First-principles data

rhombohedral CdCrTe2(010) surface in R3m, rhombohedral, 4.5 Å film; DFT (PBEsol); largest atomic spin magnetic moment: 3.385 μB